Calculated properties

crystal	theory	remark	result
MgGeAs2 (001) [I-42d] deposited on Ge (100) [Fd-3m], coincidence cell 3	HSE06	this method missed its lab check	valence band offset of MgGeAs2 with respect to Ge -0.51 eV; conduction band offset of MgGeAs2 with respect to Ge 0.30 eV
BaSn0.75Ti0.25O3/LaGa0.25Sc0.75O3 heterostructure, coherently strained to (001)-oriented LaGa0.25Sc0.75O3	a dielectric-dependent hybrid + SOC	this method failed a lab check: barrier for electrons	conduction band offset of LaGa0.25Sc0.75O3 with respect to BaSn0.75Ti0.25O3 1.950 eV
film of Co2Si (101) [Pnma] on Nb3B2 (111) [P4/mbm]	r²SCAN+rVV10	-	ideal work of separation 5.05 J m-2; shortest film–substrate distance 1.98 Å; work function of Co2Si minus that of Nb3B2 0.82 eV
a-Nb0.5Sn0.5O1.37N0.59 on GaN	dielectric-dependent PBE0	a learned potential made the glass	calculated band gap of the dielectric 3.234 eV